{"compound": "Be2GeSiN4", "space_group": "I-42m, #121", "method": "hybrid DFT (HSE06)", "bulk modulus in HSE06 [GPa]": 235, "shear modulus in HSE06 [GPa]": 176, "Young's modulus in HSE06 [GPa]": 422}
{"compound": "YAlO3 perovskite", "experiment": "bulk modulus = 192 GPa (GdFeO3-type perovskite, isothermal, from high-pressure compression)", "method": "hybrid DFT (HSE06)", "bulk modulus in HSE06 [GPa]": 210, "shear modulus in HSE06 [GPa]": 125, "Young's modulus in HSE06 [GPa]": 314}
{"compound": "MgNbIrZn", "space_group": "F-43m", "method": "hybrid DFT (HSE06)", "bulk modulus in HSE06 [GPa]": 175, "shear modulus in HSE06 [GPa]": 69, "Young's modulus in HSE06 [GPa]": 184}
{"compound": "spinel Mg2SiO4", "experiment": "bulk modulus = 184 GPa (γ (γ-spinel), adiabatic), shear modulus = 119 GPa (ringwoodite); Mg2SiO4 (orthorhombic, Pnma): Young's modulus = 201 GPa (293 K, polycrystal average from single-crystal data)", "method": "hybrid DFT (HSE06)", "bulk modulus in HSE06 [GPa]": 190, "shear modulus in HSE06 [GPa]": 126, "Young's modulus in HSE06 [GPa]": 310}